Simulation summary

mercury cadmium sulfide (HgCd4S5) (space group #82)
functional: r2SCAN+rVV10
E_f: -0.67 eV per atom

intermetallic TaZnAl (space group #38)
functional: r²SCAN
average volume per atom: 14.9 Å³/atom

yttrium gallium nitride (Y3GaN) (space group #221), (3 1 0) slab
functional: r2SCAN+rVV10
surface energy γ: 1.56 J m⁻²

vanadium aluminum carbide (V12Al3C8) (space group #193)
functional: r²SCAN
net magnetic moment μ: 0.00 μB per atom

Cu3Ga3Te4Se2 (space group #5), magnesium replacing copper
functional: a hydrogen-like model (on r2SCAN+rVV10's band mass)
remark: a hydrogen-like estimate
depth of the donor charge transition level from the CBM: 0.01 eV
depth of the deepest CTL from the closest band edge: 0.01 eV

calcium ferrite-type CaAl2O4 (space group Pnma)
functional: r²SCAN
position of the hole polaron level relative to the valence band edge: 2.08 eV
stabilisation energy of the self-trapped hole relative to the delocalised hole: 0.732 eV

potassium chromite (space group #194)
functional: HSE
calculated band gap: 4.88 eV

Ba16AsO15 (space group #229)
functional: r2SCAN0
crystal density: 5.91 g/cm3
ΔE vs. competing phases: 97 meV per atom

CoAl7Si8O28 (space group #1), (1 1 0) slab
functional: r²SCAN
surface energy γ: 1.32 J m⁻²

cubic scandium dodecaboride, (3 1 1) slab
functional: GGA-PBEsol
surface energy γ: 3.00 J m⁻²

lithium magnesium zirconium oxide (Li2MgZrO4) (space group #44)
functional: r2SCAN+rVV10
E_f: -2.99 eV per atom

Ba8SnGe7O24 (space group #1)
functional: a fit to the RPA's screening (on r2SCAN's bands)
reciprocal screening length: 1.32 Å⁻¹